KBiO3 (Pm-3m), on the lattice of KNbO3 by DFT-PBEsol → average nearest-neighbor distance 2.158 Å, mean Bi-site bond distance (CN = 6) 1.993 Å
Hf3ZrN4 (hafnium zirconium nitride) (Imm2), under uniaxial strain of +2% in the [010] direction, other dimensions fixed by DFT-r2SCAN → average nearest-neighbor distance 2.272 Å, shortest center-to-vertex distance in the Hf coordination polyhedron 2.265 Å, longest center-to-vertex distance in the Hf coordination polyhedron 2.287 Å
indium(III) chloride, two-dimensional structure by DFT-r2SCAN → average nearest-neighbor distance 2.537 Å, thickness d from the bottommost to the topmost atom 2.893 Å, lattice parameter along the a axis 6.466 Å, mean Cl-site bond distance (CN = 2) 2.537 Å
Sm-La-Rh-Ni compound SmLaRh2Ni2 (Imm2), using the SmLaRh2Pt2 cell parameters by DFT-PBEsol → average nearest-neighbor distance 2.833 Å, mean Ni-site bond distance (CN = 6) 2.690 Å
ZrSc2N2S2 (P-6m2), using the Lu2ZrN2S2 cell parameters by DFT-PBE → average nearest-neighbor distance 2.409 Å, mean Sc-site bond distance (CN = 6) 2.557 Å
Ba-Sr-Pt compound BaSrPt10 (P6/mmm), (0001) plane strained biaxially by +2%, remaining dimensions unchanged by DFT-PBE → average nearest-neighbor distance 2.816 Å, shortest center-to-vertex distance in the Ba coordination polyhedron 3.261 Å, longest center-to-vertex distance in the Ba coordination polyhedron 3.581 Å
InGa3O6 (R3), -2.4% biaxial strain in the (0001) plane, other dimensions held by DFT-PBEsol → average nearest-neighbor distance 1.924 Å, shortest center-to-vertex distance in the O coordination polyhedron 1.898 Å, longest center-to-vertex distance in the O coordination polyhedron 2.241 Å
Mo2AlB2 (molybdenum aluminum boride) (Cmmm), using the Mn2AlB2 cell parameters by DFT-PBEsol → average nearest-neighbor distance 2.000 Å, mean Mo-site bond distance (CN = 6) 2.161 Å
PbGe3Se8 (Cmmm), using the PbSn3Se8 cell parameters by DFT-PBEsol → average nearest-neighbor distance 2.629 Å, mean Ge-site bond distance (CN = 6) 2.664 Å
scandium monotelluride (P6_3/mmc), under uniaxial strain of +3% in the [11-20] direction, other dimensions fixed by DFT-r2SCAN → average nearest-neighbor distance 2.941 Å, shortest center-to-vertex distance in the Sc coordination polyhedron 2.920 Å, longest center-to-vertex distance in the Sc coordination polyhedron 3.025 Å
SrCd2Sb2 (strontium cadmium antimonide) (P-3m1), (10-10) plane strained biaxially by +2.25%, remaining dimensions unchanged by DFT-PBE → average nearest-neighbor distance 3.035 Å, shortest center-to-vertex distance in the Sb coordination polyhedron 2.932 Å, longest center-to-vertex distance in the Sb coordination polyhedron 3.475 Å
zirconium nitride chloride, two-dimensional structure, biaxial strain ε_∥ = -1.2% by DFT-PBEsol → average nearest-neighbor distance 2.276 Å, thickness d from the bottommost to the topmost atom 5.673 Å, shortest center-to-vertex distance in the N coordination polyhedron 2.119 Å, longest center-to-vertex distance in the N coordination polyhedron 2.125 Å
Hf-Pt-Sn compound HfPtSn (F-43m), using the TiPtSn cell parameters by DFT-PBE → average nearest-neighbor distance 2.698 Å, mean Hf-site bond distance (CN = 4) 2.698 Å
Cs2CuAlCl6 (cesium copper aluminum chloride) (Fm-3m), using the Cs2CuAlBr6 cell parameters by DFT-PBE → average nearest-neighbor distance 2.746 Å, mean Cl-site bond distance (CN = 2) 2.668 Å
CdHg4SeTe4 (I-4), using the Hg4ZnSeTe4 cell parameters by DFT-r2SCAN → average nearest-neighbor distance 2.727 Å, mean Cd-site bond distance (CN = 4) 2.793 Å
TiNbGe2Si2 (C2), +0.75% shear strain between [010] and [100] by DFT-PBEsol → average nearest-neighbor distance 2.577 Å, shortest center-to-vertex distance in the Ti coordination polyhedron 2.596 Å, longest center-to-vertex distance in the Ti coordination polyhedron 3.297 Å